{"compound": "AlBAsSb", "space_group": "Pmm2, orthorhombic", "system": "+4.5% uniaxial strain along [001], other dimensions held", "method": "rSCAN", "density of states within about 0.2 eV of the Fermi level [states/eV per atom]": 0.062}